AlV5C2 (space group No. 71) by DFT (r2SCAN) => permittivity at 633 nm (ε1) 2.5, permittivity at 633 nm (ε2) 24
In2Ti6Si (space group No. 189) by DFT (r2SCAN) => resistivity times mean free path along worst axis 50.6 ×10⁻¹⁶ Ω m²
Ag3CuY2 (space group No. 99) by DFT (r2SCAN) => interband ε2 (0.5 eV) 15, interband ε2 (0.75 eV) 10, interband ε2 (1 eV) 13, interband ε2 (1.25 eV) 19, interband ε2 (1.5 eV) 18, interband ε2 (2 eV) 17
VZrCa2O6 (space group No. 14) by r²SCAN+U => field gradient Vzz (Ca) -2.40 ×10²¹ V/m², field gradient's asymmetry (Ca) 0.21, quadrupole coupling size (Ca) 2.37 MHz, highest NQR line (Ca) 0.506 MHz, field gradient Vzz (Zr) 6.30 ×10²¹ V/m², field gradient's asymmetry (Zr) 0.23
YZrIr (space group P-62m) by DFT (r2SCAN) => permittivity at 633 nm (ε1) 1.4, permittivity at 633 nm (ε2) 16
SnZn3S2F6 (space group No. 164) by r²SCAN shifted to the HSE06 gap => refractive index at long wavelengths 1.82, electronic permittivity 3.32, refractive index at 589 nm 1.86, birefringence at long wavelengths 0.050, birefringence at 589 nm 0.053, Abbe number 31
Zn2Ba3As4 (space group No. 12) by r²SCAN+rVV10 => states at the Fermi level per eV per atom of its element (Ba 5d) 0.085, states at the Fermi level per eV per atom of its element (Zn 3d) 0.003, states at the Fermi level per eV per atom of its element (As 4s) 0.008, states at the Fermi level per eV per atom of its element (As 4p) 0.11
EuB2C2 (space group No. 140) by hybrid DFT (HSE06) => computed least direct gap 0.42 eV
Mn3Cd5Cl16 (space group No. 8) by r²SCAN+U+rVV10 => net magnetic moment 0.21 μB per atom
Zn4FeTi5 (space group No. 123) by DFT (r2SCAN) => states at the Fermi level per eV per atom of its element (Ti 3d) 0.57, states at the Fermi level per eV per atom of its element (Fe 3d) 0.33, states at the Fermi level per eV per atom of its element (Zn 3d) 0.008
Ca3Ti2O7 (space group Cmcm) by DFT (r2SCAN) => distance to the next valence band 0.00 eV
In4PtNiSr2 (space group No. 38) by DFT (r2SCAN) => width of hyperbolic range 0.00 eV, mean interband ε2 from 800 to 2500 nm 31
NiSr3Ba (space group No. 221) by DFT (r2SCAN) => field gradient Vzz (Ba) 0.00 ×10²¹ V/m², field gradient Vzz (Sr) -6.93 ×10²¹ V/m², field gradient's asymmetry (Sr) 0.00, quadrupole coupling size (Sr) 51.1 MHz, highest NQR line (Sr) 8.52 MHz, field gradient Vzz (Ni) 0.00 ×10²¹ V/m²
Ti3NbRh4 (space group Pmma) by DFT (r2SCAN) => nearest neighbours (Ti–Rh) 2.65 Å, nearest neighbours (Nb–Rh) 2.70 Å
MnGaSn2S5 (space group Cmc21) by r²SCAN+rVV10 => quadrupole coupling size (Ga) 4.27 MHz, highest NQR line (Ga) 2.20 MHz
MgAu14Zn (space group P4/mmm) by DFT (r2SCAN) => mean interband ε2 from 800 to 2500 nm 20